formula & space group & theory & resistivity from phonons at 300 K (in the basal plane) [μΩ cm] & electron-phonon coupling constant λ & electrons' mean free path at 300 K [nm] \\
\hline
HfTa$_{2}$V$_{3}$N$_{6}$ & #187 & DFT-r2SCAN & 27.84 & 0.257 & 6.543 \\